Computed values

compound  space group  method  theoretical band-gap energy [eV]
Rb2Al2Se3S  Cm  DFT-HSE06  3.94